At the DFT-PBEsol level, NbHf2AlO8 (space group I-4m2, no. 119) shows an onset energy of strong light absorption (abs. coeff. 10/μm) of 4.146 eV, a reflectivity R(λ = 589 nm) of 14.24 %, a refractive index at 589 nm of 2.212, an imaginary refractive index (589 nm) of 0.000, a refractive index at 193 nm of 2.598 and an imaginary refractive index (193 nm) of 1.159. At the DFT-r2SCAN level, Sn2PbSrO6 (space group I-42m, no. 121) ((100) biaxial strain, ε∥ = +3%, ε⊥ = 0) shows an onset energy of strong light absorption (abs. coeff. 10/μm) of 3.606 eV, a reflectivity R(λ = 589 nm) of 16.32 %, a refractive index at 589 nm of 2.356, an imaginary refractive index (589 nm) of 0.003, a refractive index at 193 nm of 2.164 and an imaginary refractive index (193 nm) of 1.219. According to DFT-PBEsol, SnCaO3 (space group P4/mbm, no. 127) (at the lattice parameters of CaZrO3) has an onset energy of strong light absorption (abs. coeff. 10/μm) of 3.401 eV, a reflectivity R(λ = 589 nm) of 16.08 %, a refractive index at 589 nm of 2.336, an imaginary refractive index (589 nm) of 0.071, a refractive index at 193 nm of 2.300 and an imaginary refractive index (193 nm) of 1.156. At the DD-r²SCANH level, CuAg3S2 (space group I41/a, no. 88) (+0.8% equibiaxial strain in (001)) shows an onset energy of strong light absorption (abs. coeff. 10/μm) of 2.615 eV, a reflectivity R(λ = 589 nm) of 28.91 %, a refractive index at 589 nm of 3.320, a refractive index at 193 nm of 1.953 and an imaginary refractive index (193 nm) of 1.724. According to DFT-HSE06, ZnTa2O6 (space group P42/mnm) has an onset energy of strong light absorption (abs. coeff. 10/μm) of 4.938 eV, a reflectivity R(λ = 589 nm) of 14.33 %, a refractive index at 589 nm of 2.218, an imaginary refractive index (589 nm) of 0.000, a refractive index at 193 nm of 2.559 and an imaginary refractive index (193 nm) of 1.403. According to r²SCAN+D3(BJ), B3N2P (space group Fmm2, no. 42) has an onset energy of strong light absorption (abs. coeff. 10/μm) of 2.539 eV, a reflectivity R(λ = 589 nm) of 24.88 %, a refractive index at 589 nm of 2.990, an imaginary refractive index (589 nm) of 0.007, a refractive index at 193 nm of 1.685 and an imaginary refractive index (193 nm) of 0.893. According to DFT-r2SCAN, Cs4Li2PBi (space group Amm2) has an onset energy of strong light absorption (abs. coeff. 10/μm) of 2.034 eV, a reflectivity R(λ = 589 nm) of 33.43 %, a refractive index at 589 nm of 3.604, an imaginary refractive index (589 nm) of 0.677, a refractive index at 193 nm of 0.985 and an imaginary refractive index (193 nm) of 0.858. At the DFT-r2SCAN level, AgY5Se8 (space group I-4, no. 82) (sheared by +2.25% between the [001] and [100] axes) shows an onset energy of strong light absorption (abs. coeff. 10/μm) of 2.568 eV, a reflectivity R(λ = 589 nm) of 31.25 %, a refractive index at 589 nm of 3.534, an imaginary refractive index (589 nm) of 0.059, a refractive index at 193 nm of 1.872 and an imaginary refractive index (193 nm) of 1.929. At the DFT-r2SCAN level, ZnLa2PbO6 (space group R-3) shows an onset energy of strong light absorption (abs. coeff. 10/μm) of 3.123 eV, a reflectivity R(λ = 589 nm) of 17.47 %, a refractive index at 589 nm of 2.436, an imaginary refractive index (589 nm) of 0.016, a refractive index at 193 nm of 2.201 and an imaginary refractive index (193 nm) of 1.127. At the HSEsol level, BiSr5PO2 (space group Cm, no. 8) (at the lattice parameters of Ba5BiPO2) shows an onset energy of strong light absorption (abs. coeff. 10/μm) of 1.928 eV, a reflectivity R(λ = 589 nm) of 30.54 %, a refractive index at 589 nm of 3.303, an imaginary refractive index (589 nm) of 0.709, a refractive index at 193 nm of 1.219 and an imaginary refractive index (193 nm) of 1.177. At the GW (G0W0@HSE06) level, Ag4C4N4Te3S (space group Pm, no. 6) ((001) biaxial strain, ε∥ = +4.5%, ε⊥ = 0) shows an onset energy of strong light absorption (abs. coeff. 10/μm) of 3.952 eV, a reflectivity R(λ = 589 nm) of 11.68 %, a refractive index at 589 nm of 2.038, a refractive index at 193 nm of 2.269 and an imaginary refractive index (193 nm) of 1.486. According to MS2, MgCa4SrO6 (space group C2/m, no. 12) has an onset energy of strong light absorption (abs. coeff. 10/μm) of 4.618 eV, a reflectivity R(λ = 589 nm) of 10.26 %, a refractive index at 589 nm of 1.943, an imaginary refractive index (589 nm) of 0.000, a refractive index at 193 nm of 2.138 and an imaginary refractive index (193 nm) of 0.701. At the DFT-HSE06 level, orthorhombic CaZrO3 (space group Pnma) (+1.6% uniaxial strain along [010]) shows an onset energy of strong light absorption (abs. coeff. 10/μm) of 5.898 eV, a reflectivity R(λ = 589 nm) of 11.28 %, a refractive index at 589 nm of 2.011, an imaginary refractive index (589 nm) of 0.000, a refractive index at 193 nm of 2.807 and an imaginary refractive index (193 nm) of 0.475. As measured, unstrained CaZrO3 (orthorhombic perovskite, Pnma) has a refractive index of 2.05 (at 589 nm, least principal value). According to r²SCAN+rVV10, CdO (space group Fm-3m, no. 225) has an onset energy of strong light absorption (abs. coeff. 10/μm) of 2.323 eV, a reflectivity R(λ = 589 nm) of 19.64 %, a refractive index at 589 nm of 2.525, an imaginary refractive index (589 nm) of 0.378, a refractive index at 193 nm of 1.960 and an imaginary refractive index (193 nm) of 0.670. Experiment gives CdO (Fm-3m) a refractive index of 2.49 (monteponite (halite type), at 589 nm). At the DD-r²SCANH level, NaCuSe (space group Cmme) (-2% biaxial strain in the (001) plane) shows an onset energy of strong light absorption (abs. coeff. 10/μm) of 4.533 eV, a reflectivity R(λ = 589 nm) of 13.75 %, a refractive index at 589 nm of 2.179, an imaginary refractive index (589 nm) of 0.000, a refractive index at 193 nm of 2.018 and an imaginary refractive index (193 nm) of 1.624. According to DFT-r2SCAN, CaO (space group P63/mmc) has an onset energy of strong light absorption (abs. coeff. 10/μm) of 4.626 eV, a reflectivity R(λ = 589 nm) of 10.43 %, a refractive index at 589 nm of 1.954, an imaginary refractive index (589 nm) of 0.000, a refractive index at 193 nm of 2.494 and an imaginary refractive index (193 nm) of 0.662. As measured, CaO (lime, cubic, Fm-3m) has a refractive index of 1.84 (at 589 nm). At the MS-B86bl level, PbCdSeTe (space group P4/nmm, no. 129) shows an onset energy of strong light absorption (abs. coeff. 10/μm) of 1.337 eV, a reflectivity R(λ = 589 nm) of 56.77 %, an imaginary refractive index (589 nm) of 3.152, a refractive index at 193 nm of 1.275 and an imaginary refractive index (193 nm) of 1.669. At the rMGGAC level, CsCl-type SrTe (at 2 GPa) shows an onset energy of strong light absorption (abs. coeff. 10/μm) of 2.471 eV, a reflectivity R(λ = 589 nm) of 24.28 %, a refractive index at 589 nm of 2.943, an imaginary refractive index (589 nm) of 0.033, a refractive index at 193 nm of 1.706 and an imaginary refractive index (193 nm) of 2.062. In the lab, SrTe (Fm-3m) at ambient pressure shows a refractive index of 2.408 (at 589 nm). At the DFT-HSE06 level, AgSrBaSb (space group F-43m, no. 216) shows an onset energy of strong light absorption (abs. coeff. 10/μm) of 0.858 eV, a reflectivity R(λ = 589 nm) of 26.64 %, a refractive index at 589 nm of 2.345, an imaginary refractive index (589 nm) of 1.264, a refractive index at 193 nm of 1.095 and an imaginary refractive index (193 nm) of 1.664. According to TASK, Al2IrCoBe8 (space group P-4m2, no. 115) has an onset energy of strong light absorption (abs. coeff. 10/μm) of 1.190 eV, a reflectivity R(λ = 589 nm) of 45.25 %, a refractive index at 589 nm of 4.579, an imaginary refractive index (589 nm) of 1.526, a refractive index at 193 nm of 2.167 and an imaginary refractive index (193 nm) of 2.542. At the TASK level, Ga2Ca3O6 (space group I4/mmm, no. 139) (uniaxial strain ε = -2% along [100]) shows an onset energy of strong light absorption (abs. coeff. 10/μm) of 6.050 eV, a reflectivity R(λ = 589 nm) of 8.149 %, a refractive index at 589 nm of 1.799, an imaginary refractive index (589 nm) of 0.000, a refractive index at 193 nm of 2.067 and an imaginary refractive index (193 nm) of 0.182. According to TASK, TaSrNO2 (space group Pmc21, no. 26) (uniaxial strain ε = -1% along [010]) has an onset energy of strong light absorption (abs. coeff. 10/μm) of 3.604 eV, a reflectivity R(λ = 589 nm) of 17.83 %, a refractive index at 589 nm of 2.462, an imaginary refractive index (589 nm) of 0.006, a refractive index at 193 nm of 2.282 and an imaginary refractive index (193 nm) of 1.048. According to DFT-r2SCAN, LuYC3N6 (space group Cm, no. 8) (at the lattice parameters of YScC3N6) has an onset energy of strong light absorption (abs. coeff. 10/μm) of 4.224 eV, a reflectivity R(λ = 589 nm) of 15.20 %, a refractive index at 589 nm of 2.278, an imaginary refractive index (589 nm) of 0.000, a refractive index at 193 nm of 2.453 and an imaginary refractive index (193 nm) of 1.371. According to OFR2, H4GeNCl3 (space group R3, no. 146) has an onset energy of strong light absorption (abs. coeff. 10/μm) of 3.265 eV, a reflectivity R(λ = 589 nm) of 10.80 %, a refractive index at 589 nm of 1.979, an imaginary refractive index (589 nm) of 0.000, a refractive index at 193 nm of 2.037 and an imaginary refractive index (193 nm) of 0.530. At the mBJ level, ε-FeSi (space group P213, no. 198) (-4.5% equibiaxial strain in (110)) shows an onset energy of strong light absorption (abs. coeff. 10/μm) of 0.903 eV, a reflectivity R(λ = 589 nm) of 49.74 %, a refractive index at 589 nm of 4.748, an imaginary refractive index (589 nm) of 2.179, a refractive index at 193 nm of 2.912 and an imaginary refractive index (193 nm) of 2.230. According to DD-r²SCANH, NaClF6 (space group R-3) has an onset energy of strong light absorption (abs. coeff. 10/μm) of 6.223 eV, a reflectivity R(λ = 589 nm) of 7.195 %, a refractive index at 589 nm of 1.733, an imaginary refractive index (589 nm) of 0.000, a refractive index at 193 nm of 3.105 and an imaginary refractive index (193 nm) of 0.693. According to GW (G0W0@r²SCAN), ZnInI3 (space group C2/m, no. 12) has an onset energy of strong light absorption (abs. coeff. 10/μm) of 4.427 eV, a reflectivity R(λ = 589 nm) of 14.46 %, a refractive index at 589 nm of 2.227, an imaginary refractive index (589 nm) of 0.000, a refractive index at 193 nm of 2.062 and an imaginary refractive index (193 nm) of 1.863. At the DFT-HSE06 level, SbGaO2Se (space group P4mm, no. 99) (-0.75% equibiaxial strain in (001)) shows an onset energy of strong light absorption (abs. coeff. 10/μm) of 2.911 eV, a reflectivity R(λ = 589 nm) of 24.22 %, a refractive index at 589 nm of 2.938, an imaginary refractive index (589 nm) of 0.000, a refractive index at 193 nm of 2.082 and an imaginary refractive index (193 nm) of 2.008. According to DFT-PBEsol, ordered Ga0.8Al0.2P (space group I-4m2, no. 119) (at 6 GPa) has an onset energy of strong light absorption (abs. coeff. 10/μm) of 2.972 eV, a reflectivity R(λ = 589 nm) of 32.19 %, a refractive index at 589 nm of 3.622, an imaginary refractive index (589 nm) of 0.021 and an imaginary refractive index (193 nm) of 3.040. According to DFT-r2SCAN, YAgS2O8 (space group C2/m, no. 12) (at the lattice parameters of AgInS2O8) has an onset energy of strong light absorption (abs. coeff. 10/μm) of 6.723 eV, a reflectivity R(λ = 589 nm) of 6.781 %, a refractive index at 589 nm of 1.704, an imaginary refractive index (589 nm) of 0.000, a refractive index at 193 nm of 2.025 and an imaginary refractive index (193 nm) of 0.055. According to SCAN, PbBi2SrO6 (space group R3, no. 146) has an onset energy of strong light absorption (abs. coeff. 10/μm) of 2.179 eV, a reflectivity R(λ = 589 nm) of 25.71 %, a refractive index at 589 nm of 3.028, an imaginary refractive index (589 nm) of 0.283, a refractive index at 193 nm of 1.587 and an imaginary refractive index (193 nm) of 1.600. According to DFT-HSE06, alpha-PbO2-type SnO2 (space group Pbcn, no. 60) (uniaxial strain ε = -2.4% along [001]) has an onset energy of strong light absorption (abs. coeff. 10/μm) of 5.231 eV, a reflectivity R(λ = 589 nm) of 9.614 %, a refractive index at 589 nm of 1.899, an imaginary refractive index (589 nm) of 0.000, a refractive index at 193 nm of 2.136 and an imaginary refractive index (193 nm) of 0.296. When unstrained SnO2 (tetragonal, P42/mnm) is measured, the refractive index is 1.997 (293 K).